First-principles data

formula, space group, system, theory, remark, energy of substitution [eV]
ordered GaP0.125As0.875, "Cm, no. 8", "Zn incorporated on the Ga sublattice (site 2 of 8), substitution level 1/16", GGA-PBEsol, -, 0.68
ordered Ge0.125Si0.875, "Pmn21, no. 31", "In incorporated on the Ge sublattice, substitution level 1/4", r²SCAN, doubtful, 1.26
Ge7C, "Pm, no. 6", "P incorporated on the Ge sublattice (site 3 of 7), substitution level 1/28", SevenNet-l3i5 (machine-learned potential), -, -0.37
Cr3Si-type PtNb3, -, "Mo incorporated on the Pt sublattice, substitution level 1/8", rev-vdW-DF2, doubtful: it includes the strain energy of another functional's geometry, 1.21
Pd5La3Si, "C2/m, no. 12", "Pt incorporated on the Pd sublattice (12-fold site), substitution level 1/20", HSE, -, -0.41
MnPd2Te4, "I41/amd, no. 141", "Sb incorporated on the Te sublattice, substitution level 1/16", GGA-PBEsol, -, 0.23
LaNi2Al5, Immm, "Mn substituting for Ni, 1 in 8", GGA-PBEsol, -, 1.63
ZnCd5S6, "Pm, no. 6", "In incorporated on the Cd sublattice (site 1 of 5), substitution level 1/20", DFT-LDA, doubtful: it includes the strain energy of another functional's geometry, 0.78
GaIn3P3As, "Amm2, no. 38", "Hg incorporated on the Ga sublattice, substitution level 1/4", r²SCAN, -, 1.74
ordered Ta0.75Nb0.25Co2, "P-4m2, no. 115", "Mo incorporated on the Ta sublattice (next to 12 Co and 4 Ta), substitution level 1/6", r2SCAN+rVV10, -, 0.38
CdYbGe, "P31m, no. 157", "Zn incorporated on the Cd sublattice, substitution level 1/9", GGA-PBEsol, -, -0.04
RbMgBi, P4/nmm, "Sb substituting for Bi, 1 in 8", AM05, -, -0.28
Ga3PAsSb, "P3m1, no. 156", "Se incorporated on the P sublattice (site 1 of 2), substitution level 1/8", PET-OMat-S (machine-learned potential), -, -0.07
RhIrY2, "Fm-3m, no. 225", "Au incorporated on the Ir sublattice, substitution level 1/8", optB88-vdW, doubtful: it includes the strain energy of another functional's geometry, 0.15
Ir3Ni5Si8, Cm, "Pd substituting for Ir (6-fold site), 1 in 6", r²SCAN, -, 0.70
Co2BiF9, "P321, no. 150", "Cl incorporated on the F sublattice (next to 1 Co), substitution level 1/27", r²SCAN, "not the ground state; doubtful: the cells may differ in a second way, such as a distortion that only some of them made, so their differences needn't come from the stated change", 1.08
Ta2WSe2Te4, P3m1, "As substituting for Se (site 1 of 2), 1 in 8", rVV10, "doubtful: the cells may differ in a second way, such as a distortion that only some of them made, so their differences needn't come from the stated change", 0.96
barium aluminum tantalate (Ba2AlTaO6), "R-3m, no. 166", "Zn incorporated on the Al sublattice (site 1 of 2), substitution level 1/4", GGA-PBEsol, doubtful, 5.77
RuScK2O6, "Fm-3m, no. 225", "Lu incorporated on the Sc sublattice, substitution level 1/4", rev-vdW-DF2, doubtful: it includes the strain energy of another functional's geometry, 0.12
rhombohedral bismuth, "R-3m, no. 166", "Cd at a substitutional site, substitution level 1/32", r²SCAN, doubtful, 0.79
CoHfSi, "P4/nmm, no. 129", "Cu incorporated on the Co sublattice, substitution level 1/8", HSE, doubtful: it includes the strain energy of another functional's geometry, 0.73
Pt2Nb, "Immm, no. 71", "Na incorporated on the Nb sublattice, substitution level 1/9", HSE, doubtful, 3.45
Zr3Al2O, P4132, "S substituting for O, 1 in 4", MACE-MPA-0 (machine-learned potential), -, 2.76
ordered Ge0.2Si0.8, "I41/a, no. 88", "Sb incorporated on the Ge sublattice, substitution level 1/8", HSE, doubtful: it includes the strain energy of another functional's geometry, 1.16
β-InSe, P63/mmc, "Lu substituting for In, 1 in 16", r2SCAN+D3(BJ), -, -1.41
Cd2OsC6N6, "P-31m, no. 162", "O incorporated on the N sublattice, substitution level 1/18", mBEEF, doubtful: it includes the strain energy of another functional's geometry, -0.23
ordered In0.5Ga0.5As, "I-42m, no. 121", "Ge incorporated on the In sublattice (site 1 of 2), substitution level 1/8", MS0, doubtful: it includes the strain energy of another functional's geometry, 1.03
Al2Ga6N5P3, "Cm, no. 8", "As incorporated on the P sublattice (site 3 of 3), substitution level 1/6", r²SCAN, -, 0.75
Ga4In4SeTe7, "Pm, no. 6", "Si incorporated on the Ga sublattice (site 2 of 4), substitution level 1/8", vdW-DF3-opt2, doubtful: it includes the strain energy of another functional's geometry, 1.41
YRu2Zn2C, P4/mmm, "Cl substituting for C, 1 in 4", AM05, doubtful: it includes the strain energy of another functional's geometry, 1.01
AlZrMg14, "Amm2, no. 38", "Au incorporated on the Mg sublattice (site 5 of 7), substitution level 1/28", AM05, doubtful: it includes the strain energy of another functional's geometry, -1.14
Sn4Zn3AgCa2, "C222, no. 21", "Pb incorporated on the Sn sublattice (site 2 of 3), substitution level 1/12", optB86b-vdW, doubtful: it includes the strain energy of another functional's geometry, 0.37